According to HSE06 + transition-state theory with r2SCAN prefactors, interstitial H in amorphous In-Zn oxide (In:Zn = 5:1) (174-atom sample no. 7) (remark: a learned potential made the glass; the activation energy is too high, to judge by measurements) has a log10 of the diffusivity's Arrhenius prefactor in cm²/s (charge +1, 100 to 400 °C) of -1.8.
According to HISS + transition-state theory with r2SCAN prefactors, hydrogen interstitial defect in a-Ga-Zn-O, Ga/Zn = 1/2 (156-atom model no. 1) (remark: a learned potential made the glass; the activation energy is too high, to judge by measurements) has a log10 of the diffusivity's Arrhenius prefactor in cm²/s (charge +1, 100 to 400 °C) of -1.4.